Calculated properties

We ran DFT (LDA) on brizziite (NaSbO3) (+1% biaxial strain in the (0001) plane, other dimensions held) and found that its E_strained − E_unstrained is 2.443 meV atom⁻¹ and its average in-plane stress (tensile positive) is 2.991 GPa.

When tetragonal LuSiGeNbO8 (space group I-4m2, tetragonal) is calculated with DFT (r2SCAN), the volume per atom is 11.3 A^3/atom.

We ran DFT-PBEsol on Cu3Au-type Pt3Sc and found that its min. optical phonon freq. at Γ (imag. as negative) is 123.9 cm^-1.

When rhombohedral Ge3Si7 (space group R3m, rhombohedral) is calculated with DFT (LDA), the harmonic mean of the directional hole effective masses is 0.161 m_e.